C_B(0,0) C_B(1,2) C_N(1,1) C_N(1,2) defect in hBN / r2SCAN Berry phase and orbital centroids / permanent dipole difference of the optical transition: 17.8 D